DFT results

At the RPBE//rev-vdW-DF2 level, cleavage of Si2Cl6* into SiCl2SiCl3* + Cl* on a TaSi2(10-12) slab terminated by Si and pre-covered by 6.5 CH3 per nm² (supercell area of 1.53 nm²) (remark: the surface itself rearranges; the barrier may be too low, as DFT didn't follow the whole path) shows an energy of the transition state relative to the gas-phase reactant of 1.45 eV.
At the r2SCAN+rVV10//rev-vdW-DF2 level, the decomposition of surface-bound Si2H6 to surface-bound SiH3SiH2 and H on Mo(110) with 7.1 coadsorbed F atoms per nm² (supercell area of 1.12 nm²) (remark: the same calculation in rev-vdW-DF2 missed its lab check on clean surfaces' barriers; the layer rearranges into a higher form than its reference, and a lower one may exist) shows an energy of the transition state relative to the gas-phase reactant of -4.19 eV.
At the RPBE//rev-vdW-DF2 level, the reaction Ru(dmpd)2* → Ru(dmpd)* + dmpd* on Ru(10-11) (dmpd: 2,4-dimethylpentadienyl) (remark: the path may rise further; only an estimate, as no saddle converged) shows an energy of the transition state relative to the gas-phase reactant of 1.02 eV.
At the r2SCAN+rVV10//rev-vdW-DF2 level, HCHO* → CH2* + O* on Cp-precovered Ir(111) (1.9 Cp/nm²) (supercell area of 1.61 nm²) (remark: the same calculation in rev-vdW-DF2 missed its lab check on clean surfaces' barriers; the layer has a lower arrangement that the search missed; any barrier to entering the layer is left out) shows an energy of the transition state relative to the gas-phase reactant of -0.19 eV.
At the rev-vdW-DF2 level, the reaction CH3CH2I* → C2H5* + I* on Rh(111) precovered with 9.9 CO per nm² (1.01 nm² cell) (remark: this method missed its lab check on clean surfaces' barriers; any barrier to entering the layer is left out) shows an energy of the transition state relative to the gas-phase reactant of 0.00 eV.
According to RPBE//rev-vdW-DF2, SiH3CH3* → SiH2CH3* + H* over Si-terminated CoSi2(111) in the presence of 0.7 iPr-DAD per nm² (1.49 nm² cell, iPr-dad: 1,4-diisopropyl-1,4-diazabutadiene) (remark: any barrier to entering the layer is left out; DFT didn't follow the whole path; an earlier saddle may be higher) has an energy of the transition state relative to the gas-phase reactant of 0.45 eV.
According to RPBE//rev-vdW-DF2, Mo(PF3)6* dissociating to Mo(PF3)5* + PF3* on Mo/Si-terminated tetragonal MoSi2 (110) (remark: only an estimate, as no saddle converged) has an energy of the transition state relative to the gas-phase reactant of 2.03 eV.
According to RPBE//rev-vdW-DF2, the dissociation of adsorbed Ru(CO)4 into adsorbed Ru(CO)3 and CO on Al-terminated RuAl(100) with 13.0 preadsorbed H atoms per nm² (supercell area of 1.07 nm²) (remark: the saddle has no imaginary mode on a rigid slab; the layer rearranges into a higher form than its reference, and a lower one may exist) has an energy of the transition state relative to the gas-phase reactant of -1.31 eV and an energy of the transition state less that on the clean surface, both relative to the gas of 0.63 eV.
At the RPBE//rev-vdW-DF2 level, SiH2I2* → SiHI2* + H* on Ru/Si-terminated CsCl-type RuSi(110) with 12.3 O/nm² preadsorbed (supercell area of 0.97 nm²) (remark: the layer has a lower arrangement that the search missed; the surface itself rearranges; counts from the reactant's rearranged layer; the search may have missed a lower arrangement of the layer; may include a further rebuilding of the surface) shows an energy of the transition state relative to the gas-phase reactant of 1.64 eV.